Computed values

## Σ25 (534)[11-2] symmetric tilt grain boundary in CsCl-type RuAl
r²SCAN results
remark: not checked against measurements
GB energy: 1.385 J/m2
V_exc per unit area: 0.26 Å

## asymmetric 71° grain boundary (0 -1 1)/(2 -3 1) in δ-Ni2Si
PBEsol results
remark: not checked against measurements
GB energy: 0.59 J/m2

## the asymmetric 30.0° tilt grain boundary about [0001], (1 -2 1 0)/(1 -1 0 0) in hcp Ru
RPBE results
remark: not checked against measurements
GB energy: 1.85 J/m2

## the (11-23)[1-100] symmetric tilt grain boundary in hcp Ti
RPBE results
remark: the same calculation in r2SCAN missed its lab check; may depend on the cell's size; the boundary is a wide layer
GB energy: 0.683 J/m2

## Σ11 (113) symmetrical tilt grain boundary with a [1-10] tilt axis in body-centered cubic iron
r²SCAN results
remark: this method missed its lab check; r2SCAN probably overstates its magnetism
GB energy: 1.365 J/m2
grain boundary expansion (excess volume per unit area): 0.31 Å

## Σ13 (510)[001] symmetric tilt grain boundary in rock-salt TiN
r²SCAN results
remark: not checked against measurements
GB energy: 2.165 J/m2
V_exc per unit area: 1.24 Å

## β-Ga2O3 twin boundary with twin plane (201)
HSE06 results
remark: not checked against measurements; may depend on the cell's size
GB energy: 0.961 J/m2

## rock-salt MgO Σ3 (22-1)/(001)[1-10] asymmetric tilt grain boundary
PBEsol results
remark: not checked against measurements
GB energy: 2.311 J/m2